r2SCAN meta-GGA run on Hf7ZrO16 in I-4m2 finished: static ε_r = 105.0
r2SCAN+U run on orthorhombic perovskite LaMnO3 finished: nearest-neighbour Mn–O distance = 1.99 angstrom, nearest-neighbour La–O distance = 2.42 angstrom
r2SCAN meta-GGA run on 51R-SiC in R3m finished: largest longitudinal component of the piezoelectric stress tensor in any direction = 0.05 C/m², longitudinal piezoelectric d constant maximised over direction = 0.1 pC/N, maximum shear piezoelectric charge constant = 0.1 pC/N, abs(d_h) = 0.0 pC/N, maximum longitudinal g coefficient = 1.0 mV m/N, highest thickness coupling coefficient k_t² = 0.0 %
r2SCAN meta-GGA run on CN4Ti5 in #71 finished: plasma frequency ω_p = 6.7 eV, rms Fermi velocity √⟨v_F²⟩ = 0.66 ×10⁶ m/s, logarithmic average phonon frequency ω_log = 35 meV, Allen–Dynes root-mean-square phonon frequency ω_2 = 44 meV, λ⟨ω²⟩ = 1300 meV², median phonon energy weighted by α²F(ω)/ω = 33 meV
r2SCAN meta-GGA run on CuGd3S7Sn in #173, at 600 K finished: heat-carrier mean free path (median) = 11 nm, median velocity of the phonons responsible for heat conduction = 1.9 km s⁻¹, median τ_ph (heat carriers) = 5.6 ps
r2SCAN meta-GGA run on half-Heusler RuSbZr finished: plasma frequency ω_p = 4.1 eV, rms Fermi velocity √⟨v_F²⟩ = 0.33 ×10⁶ m/s, density of states at the Fermi level for both spins = 1.25 per eV per atom, electron–phonon coupling constant λ = 0.85, λ_tr = 0.88, phonon energy at which the cumulative transport electron-phonon coupling reaches half its total = 17 meV
r2SCAN + spin-orbit coupling run on anti-Ruddlesden-Popper Sr4Sb2O in I4/mmm, holes finished: maximum power factor divided by relaxation time at 300 K = 6.2 ×10¹⁰ W/(m K² s), maximum power factor divided by relaxation time at 600 K = 15 ×10¹⁰ W/(m K² s), maximum power factor divided by relaxation time at 900 K = 22 ×10¹⁰ W/(m K² s)
r2SCAN+U run on InMg2MoO6 in #1, at 300 K finished: intragrain lattice thermal conductivity along a for a grain size of 100 nm = 4.0 W/mK, b-axis lattice thermal conductivity of a single 100 nm grain = 4.1 W/mK, phonon thermal conductivity in the c direction inside one 100 nm grain = 4.1 W/mK
r2SCAN meta-GGA run on Co2InNb2Sb in #122 finished: largest longitudinal component of the piezoelectric stress tensor in any direction = 1.76 C/m², longitudinal piezoelectric d constant maximised over direction = 12.8 pC/N, maximum shear piezoelectric charge constant = 22.3 pC/N, abs(d_h) = 0.0 pC/N, maximum longitudinal g coefficient = 37.0 mV m/N, highest thickness coupling coefficient k_t² = 3.7 %
r2SCAN meta-GGA run on InLaPd in #189 finished: per-axis rms displacement of La atoms from equilibrium at 298 K = 0.100 angstrom, per-axis rms displacement of Pd atoms from equilibrium at 298 K = 0.111 angstrom, per-axis rms displacement of In atoms from equilibrium at 298 K = 0.102 angstrom
r2SCAN meta-GGA run on K3NaO8Se2 in #15 finished: strongest infrared line wavenumber = 912 1/cm, integrated intensity of the strongest infrared absorption band = 679 km/mol, total infrared intensity = 4183 km/mol, frequency of the highest polar LO mode = 952 1/cm
HSE06 + spin-orbit coupling run on BKO2 in #167, n-type conduction finished: S (600 K, doping 1e+18 cm⁻³) = -514 μV K⁻¹, S (600 K, doping 1e+19 cm⁻³) = -318 μV K⁻¹, S (600 K, doping 1e+20 cm⁻³) = -139 μV K⁻¹
HSE06 + spin-orbit coupling run on CdCu4S8Sn2Zn in #111, n-type conduction finished: S (600 K, doping 1e+18 cm⁻³) = -358 μV K⁻¹, S (600 K, doping 1e+19 cm⁻³) = -175 μV K⁻¹, S (600 K, doping 1e+20 cm⁻³) = -63 μV K⁻¹
r2SCAN + spin-orbit coupling run on AgF4In in #14 (remark: The undoped crystal's own electrons and holes change the coefficient by 10 μV/K or more up to 10¹⁸ per cm³ at 900 K, and the second set's often at heavier doping and lower temperature too. Those values hang on the gap, and on giving electrons and holes the same relaxation time. r2SCAN usually makes a gap too narrow. HSE06 gives these bands a gap of 2.61 eV; The holes are so heavy that they may hop rather than move in bands, which the calculation assumes) finished: thermoelectric power of the undoped crystal at 900 K = -608 μV K⁻¹
r2SCAN meta-GGA run on GaPtY in #62 finished: dω_max/dP = 3.0 cm-1/GPa, Grüneisen parameter of the highest-frequency mode = 1.71, minimum Grüneisen coefficient of vibrational modes with wavenumbers of at least 50 cm-1 = 1.0, volumetric elastic modulus = 120 GPa
r2SCAN meta-GGA run on scotlandite (O3PbS) finished: vibrational free energy at 50 K = 66 meV/atom, vibrational free energy at 100 K = 62 meV/atom, vibrational free energy at 200 K = 46 meV/atom, vibrational free energy at 298 K = 22 meV/atom, vibrational free energy at 600 K = -87 meV/atom, vibrational free energy at 1000 K = -287 meV/atom
r2SCAN+rVV10 run on As2Ba2Ca2O in #139, at 600 K finished: phononic part of the thermal conductivity = 1.8 W/mK, isotopically pure κ_ph = 1.8 W/mK, lattice thermal conductivity of a polycrystal with 100 nm grains = 1.3 W/mK, lattice contribution to the thermal diffusivity = 1.2 mm²/s, volumetric heat capacity at constant volume = 1.53 MJ/(m³ K), heat-capacity-weighted anharmonic linewidth (% of frequency) = 4.3
r2SCAN meta-GGA run on AcBrO in #129, at 600 K finished: heat-carrier mean free path (median) = 8.2 nm, median velocity of the phonons responsible for heat conduction = 2.0 km s⁻¹, median τ_ph (heat carriers) = 5.0 ps
r2SCAN+rVV10 run on C2H7N4SBr in #2 finished: vibrational free energy at 50 K = 207 meV/atom, vibrational free energy at 100 K = 205 meV/atom, vibrational free energy at 200 K = 197 meV/atom, vibrational free energy at 298 K = 184 meV/atom, vibrational free energy at 600 K = 125 meV/atom, vibrational free energy at 1000 K = 7 meV/atom
r2SCAN + spin-orbit coupling run on PtSSi in #29 finished: undoped Seebeck coefficient at 900 K in the density-of-states scattering model = -668 μV K⁻¹
HSE06 + spin-orbit coupling run on KHC3O2 in #14, n-type conduction (remark: The electrons are so heavy that they may hop rather than move in bands, which the calculation assumes) finished: S (600 K, doping 1e+18 cm⁻³) = -776 μV K⁻¹, S (600 K, doping 1e+19 cm⁻³) = -578 μV K⁻¹, S (600 K, doping 1e+20 cm⁻³) = -378 μV K⁻¹, S (600 K, doping 1e+21 cm⁻³) = -175 μV K⁻¹
r2SCAN meta-GGA run on AlLa2O6Sc in #14 finished: root-mean-square displacement of aluminum atoms along a at 298 K = 0.058 angstrom, root-mean-square displacement of aluminum atoms along b at 298 K = 0.058 angstrom, u_rms of Al along c at 298 K = 0.058 angstrom, root-mean-square displacement of oxygen atoms along a at 298 K = 0.078 angstrom, root-mean-square displacement of oxygen atoms along b at 298 K = 0.083 angstrom, u_rms of O along c at 298 K = 0.079 angstrom
r2SCAN+U+rVV10 run on Mn3PdO8 in R-3m, at 600 K finished: heat-carrier mean free path (median) = 43 nm, median velocity of the phonons responsible for heat conduction = 4.4 km s⁻¹, median τ_ph (heat carriers) = 8.9 ps
r2SCAN and HSE06 run on calcite-type BO3Yb finished: optical permittivity ε_opt = 3.14, lattice contribution to the permittivity ε_latt = 8.11, refr. index = 1.77, birefringence = 0.078, sub-bandgap reflectance = 0.078, electronic polarizability = 5.67 Å³ per formula unit [measured: BO3Yb (phase not stated): refractive index = 1.812 (at 589 nm, middle principal value)]